[r2SCAN meta-GGA] Sc2SrS4 (space group Pnma): elastic tensor component C11 = 125 GPa, elastic tensor component C12 = 38.3 GPa, elastic tensor component C13 = 47.7 GPa, elastic tensor component C22 = 144 GPa, elastic tensor component C23 = 50.2 GPa, elastic tensor component C33 = 138 GPa
[r2SCAN+U+rVV10] Rb2MoBr5Cl (space group Fmm2): shortest Mo–Cl bond length = 2.38 Å, shortest Mo–Br bond length = 2.53 Å, shortest Rb–Br bond length = 3.59 Å
[r2SCAN meta-GGA] Al3NaRb2F12 (space group R-3m): r2SCAN band gap before spin-orbit correction = 7.79 eV
[r2SCAN meta-GGA] CrCuBaS3 (space group P21/m): electron density-of-states effective mass = 1.6 mₑ, effective conduction band density of states (300 K) = 5.3e+19 per cm³, splitting between the lowest CB and the next like-spin CB = 0.01 eV, effective mass (holes) = 1.2 mₑ, density of states effective mass of holes = 3.1 mₑ, valence band effective density of states N_v at 300 K = 1.4e+20 per cm³
[r2SCAN meta-GGA] Ag2Ca3Ba2 (space group C2/m): Fermi-level DOS projected onto Ba 5d orbitals (per eV per Ba atom) = 1.01, Fermi-level DOS projected onto Ca 3d orbitals (per eV per Ca atom) = 0.48, Fermi-level DOS projected onto Ag 4d orbitals (per eV per Ag atom) = 0.023
[r2SCAN meta-GGA] AgFeLa2N (space group P4/mmm): wavelength of the reflectance dip = 670 nm, reflectance at the dip = 45 %
[r2SCAN meta-GGA] SnRh4La2Sb3 (space group P-4m2): resistivity–mean free path product along the worst axis = 36.6 ×10⁻¹⁶ Ω m², charge-current spin polarization P_j = 12 %
[r2SCAN meta-GGA] Sn4ZnNi15 (space group P4/mmm): Fermi-level DOS projected onto Ni 3d orbitals (per eV per Ni atom) = 0.72, Fermi-level DOS projected onto Zn 3d orbitals (per eV per Zn atom) = 0.016, Fermi-level DOS projected onto Sn 5s orbitals (per eV per Sn atom) = 0.065, Fermi-level DOS projected onto Sn 5p orbitals (per eV per Sn atom) = 0.12
[r2SCAN meta-GGA] Zn5Fe4 (space group I4/mmm) (remark: metallic, and in good metals electrons carry most of the heat): electronic thermal conductivity at 300 K from the Wiedemann–Franz law (PBEsol) = 67 W/m·K, Pugh's ductility index (B/G) = 2.53, longitudinal sound velocity = 4.93 km s⁻¹, shear wave velocity = 2.51 km s⁻¹, average speed of sound = 2.81 km s⁻¹, T_Debye = 358 K, theoretical minimum κ_L = 1.0 W/m·K
[r2SCAN meta-GGA] Al2AuPd8 (space group Immm): DOS(E_F) = 0.38 per eV per atom
[r2SCAN meta-GGA] Rh5ScCa2Si2 (space group P4/mbm): Sc NQCC (absolute value) = 1.99 MHz, highest Sc NQR frequency = 0.427 MHz, Si-site V_zz = 0.79 ×10²¹ V/m², (V_xx − V_yy)/V_zz at the Si site = 0.78
[r2SCAN+rVV10] C15H16N2O4S (space group P-1): hole mass m_h at 22 degrees from [01−1] = 14 mₑ, hole mass m_h at 21 degrees from [1−1−1] = 26 mₑ